Simulation summary

## Ge5Si [P21, monoclinic], neutral V_Ge center (site 4 of 5), supercell size: 24 atoms, chemical potential limit: Si-rich
hybrid DFT (HSE06) results
remark: doubtful: it includes the strain energy of another functional's geometry
defect formation energy: 2.89 eV

## PdPtS4 [P21/c, monoclinic], neutral V_S center (next to 2 Pt and 1 S), relative to the pure elements, supercell of 24 atoms
r2SCAN+rVV10 results
defect formation energy: 3.15 eV

## NaCl-type InTe, neutral In_Te center, supercell size: 32 atoms, chemical potential limit: In-rich
DFT (r2SCAN) results
defect formation energy: -0.06 eV

## HfIn2MgO6 [R3, rhombohedral], neutral V_O center (site 1 of 2), relative to the pure elements, supercell of 40 atoms
hybrid DFT (HSE06) results
remark: doubtful: it includes the strain energy of another functional's geometry
defect formation energy: 4.48 eV

## ClLuO4W [P-1, triclinic], neutral V_O center (site 1 of 4), relative to the pure elements, supercell of 28 atoms
DFT (r2SCAN) results
remark: doubtful: it includes the strain energy of another functional's geometry
defect formation energy: 5.59 eV

## GeHfIr [P63mc, hexagonal], neutral V_Hf center, relative to the pure elements, supercell of 36 atoms
hybrid DFT (HSE06) results
remark: doubtful: it includes the strain energy of another functional's geometry
defect formation energy: 3.78 eV

## AlCo5NbTi [P4/mmm, tetragonal], neutral Nb_Al center, relative to the pure elements, supercell of 32 atoms
DFT (r2SCAN) results
defect formation energy: 2.21 eV

## BiCl6Cu2K [R-3, rhombohedral], neutral V_Bi center, relative to the pure elements, supercell of 40 atoms
r2SCAN+D4 results
remark: doubtful: it includes the strain energy of another functional's geometry
defect formation energy: 1.74 eV

## HfMgN8Sc6 [C2/m, monoclinic], neutral Li_i center, relative to the pure elements, supercell of 48 atoms
hybrid DFT (HSE06) results
remark: doubtful: it includes the strain energy of another functional's geometry
defect formation energy: 2.40 eV

## Cd7SnS2Se6 [P1], neutral S vacancy (next to 4 Cd and 2 Sn), 32-atom cell, from the pure elements
PET-OMAD-S (machine-learned potential) results
defect formation energy: 1.89 eV

## Fr2Te2Zn [C2/c, monoclinic], neutral H_i center, relative to the pure elements, supercell of 30 atoms
DFT-PBEsol results
defect formation energy: 1.89 eV

## HgMg3Te6Zn2 [P3m1, trigonal], neutral V_Te center (site 3 of 6), relative to the pure elements, supercell of 36 atoms
DFT-PBEsol results
defect formation energy: 3.04 eV

## N5Sc8 [R-3m, rhombohedral], neutral V_Sc center (site 1 of 4), supercell size: 52 atoms, chemical potential limit: Sc-rich
r2SCAN+rVV10 results
defect formation energy: 3.74 eV

## CaGa4 [P-1, triclinic], neutral V_Ga center (site 2 of 2), supercell size: 25 atoms, chemical potential limit: Ga-rich
PET-OMAD-S (machine-learned potential) results
defect formation energy: 0.60 eV

## O8Si3Zn2 [C2/m, monoclinic], neutral Si_i center, relative to the pure elements, supercell of 39 atoms
hybrid DFT (HSE06) results
defect formation energy: 2.30 eV

## Mg3Pd4Y [P4/mmm, tetragonal], neutral V_Mg center (site 3 of 3), relative to the pure elements, supercell of 32 atoms
mBEEF results
remark: doubtful: it includes the strain energy of another functional's geometry
defect formation energy: 2.77 eV

## V3W5 [P4/mmm], neutral V-on-W antisite (next to 5 V and 9 W), 32-atom cell, V-rich
optPBE-vdW results
remark: doubtful: it includes the strain energy of another functional's geometry
defect formation energy: -0.14 eV

## LaRu2Sb2 [P4/nmm, tetragonal], neutral V_Ru center (5-fold site), relative to the pure elements, supercell of 30 atoms
DFT-PBEsol results
defect formation energy: 0.08 eV

## Ge8S3Se5 [P1, triclinic], neutral O_i center, relative to the pure elements, supercell of 32 atoms
rVV10 results
defect formation energy: -0.80 eV

## HfZrPtS6 [P3m1], neutral S vacancy (site 6 of 6), 36-atom cell, from the pure elements
HSE06+D3(BJ) results
remark: doubtful: it includes the strain energy of another functional's geometry
defect formation energy: 4.52 eV

## C3HfTa2V [R3m, rhombohedral], neutral Vac_Ta center (site 1 of 2), relative to the pure elements, supercell of 28 atoms
r2SCAN+SOC results
defect formation energy: 4.06 eV

## PNO [I212121], neutral P vacancy, 48-atom cell, from the pure elements
DFT (r2SCAN) results
defect formation energy: 9.15 eV

## Al7Cu2LaY2 [C2/m, monoclinic], neutral V_Al center (7-fold site), relative to the pure elements, supercell of 36 atoms
DFT (r2SCAN) results
defect formation energy: 2.26 eV

## AuSbSn [P3m1, trigonal], neutral V_Au center, relative to the pure elements, supercell of 27 atoms
DFT (r2SCAN) results
remark: doubtful: the cell, or its vacuum, may be too small for this result
defect formation energy: 0.70 eV